Simulation summary

a-ZrSiO4, reaction Si-O + H2O → Si-OH + H-O of one molecule with one Si-O bond, at one 1.62 Å bond picked for a low product, with the attacked Si bonded to 4 O, and the leaving O to 1 Si and 2 Zr at angles of 90° and 171° to the bond, with the molecule beside it, before it reacts by r2SCAN+rVV10 (remark: a learned potential made the glass; other bonds change too) => q_Bader(attacked Si) 3.23 e, net atomic charge of the leaving O from Bader analysis -1.48 e, atoms-in-molecules (AIM) net charge of the molecule's oxygen -1.33 e, QTAIM charge of the transferred H atom 0.67 e
Mn substituting for one Al atom in the first layer of the Al(111) surface by BEEF-vdW on rescaled rev-vdW-DF2 geometries (remark: the same calculation in rev-vdW-DF2 missed its lab check on pure metals) => ΔE_subst with atomic Mn(g) as source and Al(s) as sink -3.54 eV, energy of the impurity at this site relative to the same kind of site 4.7 Å deep (negative means more stable here) 0.31 eV
gas-phase insertion pathway from BCl3 + SiCl2 to BCl2SiCl3 by CCSD(T)//ωB97X-D3(BJ) => Δ_rH(298 K) -145.2 kJ/mol
splitting of a free CFBr2I molecule into neutral CBr2I and F fragments by CCSD(T)//ωB97X-D3(BJ) (remark: not checked against measurements) => D_0 4.33 eV
a Ga vacancy with added H near the interface of amorphous HfO2 on amorphous InGa3Zn2O8, 3.0 Å into the amorphous InGa3Zn2O8 from interface 1 by r²SCAN (remark: one site in one model; includes a wider rearrangement of the stack; the passivant doesn't stay bonded at the defect; its depth differs with its charge; not checked against measurements) => energy released on binding a free H atom, with the Fermi level at mid-gap of amorphous InGa3Zn2O8 4.21 eV
splitting of chemisorbed AlH(CH3)F into adsorbed Al(CH3)F and a hydrogen adatom on Al-terminated Al3Ta(110) by rev-vdW-DF2 => Al-H bond length in the transition state (breaking bond) 2.96 Å, abs(ν_imag) at the TS, rigid slab 387 cm⁻¹, net Bader charge of the adsorbate at the transition state -1.09 e, zero-point vibrational energy correction to the forward reaction barrier -0.08 eV
Cl/Ge(100), coverage 12.5 Cl nm⁻², adsorbed on the clean p(2×2) buckled-dimer reconstruction, reaction HCl(g) → Cl(surface) + 1/2 H2(g), cell area 1.28 nm² by r2SCAN+rVV10 (remark: this method missed its lab check on metals; a rebuilt layer, which a real surface needn't reach) => mean differential reaction energy over the range from zero to this coverage -0.84 eV
gas-phase dissociative ionization e⁻ + nBu → CH3CH2CH2CH⁺ (rearranged) + H + 2 e⁻, parent molecule: butyl radical by CCSD(T)//ωB97X-D3(BJ) (remark: not checked against measurements) => thermodynamic threshold energy at 0 K 10.94 eV
rupture of the Ge–H bond of the Ge model cluster Ge(GeH3)2F–H by HF(aq), 3 added explicit waters, c(etchant) = 1 mol/L, direct no-adduct path instead of the lowest path located by LC-ωPBE-D3(BJ)/SMD//B3LYP-D4 (remark: this method missed its lab check; ωB97M-V's barriers for Ge and SiGe are far above those from measured etch rates) => activation free energy at 25 °C (largest rise from the reactants or any earlier minimum) 130.3 kJ/mol
Ru(CO)⁻ + H dissociation channel of electron attachment to an isolated RuH(CO) molecule by B2GP-PLYP-D3(BJ)//ωB97X-D3(BJ) (remark: not checked against measurements; spin-contaminated) => thermodynamic threshold energy at 0 K 1.66 eV
a-Si3N4 surface bearing 4.3 NH2 groups and 4.3 NH groups per nm², reaction N-H* + Si(nBu)(OH)3 → N-Si(nBu)(OH)2* + H2O (Si(nBu)(OH)3 = butyltrihydroxysilane), supercell area of 1.16 nm² by r2SCAN+rVV10 (remark: not checked against measurements; its edge-sharing tetrahedra may be unusually reactive; one patch of a glass that a learned potential made; the slab has a lower form) => final-state energy with products adsorbed, relative to reactants at infinite separation -0.82 eV, reaction energy from the separated reactants to the separated products -0.27 eV, byproduct desorption energy, E_des 0.56 eV
gaseous Ir(OMe), name: methoxoiridium by ωB97X-D3(BJ) => Ir–O distance 1.854 Å
freestanding (112)-oriented tetragonal Hf0.5Zr0.5O2 (P42/nmc) thin film with a thickness of 8 cation layers, indices for lattice parameters 3.6, 3.6 and 5.2 Å, cation planes alternately Hf and Zr, 1×2 slab, pristine surfaces by PBEsol on r2SCAN+rVV10 geometries (remark: not checked against measurements) => energy of the parent bulk crystal relative to the bulk monoclinic (P21/c) phase 106.6 meV per cation
clean TiN(100), reaction MoO2Cl* → MoO2* + Cl* (further dissociation; following MoO2Cl2 → MoO2Cl* + Cl*; the grafted Mo is bonded to one N and one Ti of the surface), surface supercell of 1.16 nm² by transition-state theory on r2SCAN+rVV10 (remark: not checked against measurements; other bonds change too) => log10 of k in 1/s for the activated step at a temperature of 100 °C -3.5, log10 of k in 1/s for the activated step at a temperature of 200 °C 0.0, log10 of k in 1/s for the activated step at a temperature of 300 °C 2.3, log10 of k in 1/s for the activated step at a temperature of 400 °C 3.9
diamond cubic Si, complex of B at a substitutional site and As at a substitutional site, charge 0, C3v symmetry, local vibrational mode: the 2nd highest of 2 by r²SCAN (remark: less sure, as it changed much in a smaller cell) => Δω_harm (¹¹B→¹⁰B at defect B) 15.1 cm⁻¹
NMe3 adsorbed on dried amorphous SiO2, with strained, exposed Si and 1.4 free OH per nm², molecularly adsorbed at 0.69 per nm² by r2SCAN+rVV10 (remark: this method missed its lab check; one small patch, and a learned potential made the glass; the surface is metastable, as it has a lower form) => electronic adsorption energy ΔE_ads, exothermic negative -1.83 eV